First-principles data

Compound & Symmetry & Case & Method & Remark & Result \\
\hline
Mg3Zr4 & P63/m & Al substituting for Mg, 1 in 12 & TM & doubtful: it includes the strain energy of another functional's geometry & substitution energy -0.59 eV \\
V$_{3}$C & Pmmn, no. 59 & - & DFT-PBEsol & without LO-TO splitting & highest zone-center phonon 794 cm⁻¹ \\
KAuI$_{4}$ & P2$_{1}$/c, no. 14 & H$_\text{i}$ (q = 0), pure-element reservoirs, 24-atom supercell & DFT-PBEsol & - & formation energy 0.47 eV \\
ZrNbNO3 & P21 & (100) surface, 5.0 Å film & DFT-PBEsol & - & ionization energy 6.94 eV \\
CuGePSe(11$\bar{2}$0) & R3m, no. 160 & d$_{slab}$ = 13.4 Å & DFT-PBEsol & - & work function 4.87 eV \\
CsCl-type CsH(110) & - & d$_{slab}$ = 15.8 Å & DFT-PBEsol & doubtful: the cell, or its vacuum, may be too small for this result & electron affinity 0.70 eV \\
UNi2Al3 & Cmmm & neutral Al vacancy (site 2 of 2), 36-atom cell & rVV10 & - & density of states within about 0.4 eV of the Fermi level 1.000 states/eV per atom; net spin moment of the cell 0.000 μB; largest spin moment on one atom 1.662 μB \\
Sr2IrCoSi2 & P-4m2 & neutral Ar interstitial, 24-atom cell & DFT-HSE06 & - & density of states within about 0.4 eV of the Fermi level 0.382 states/eV per atom \\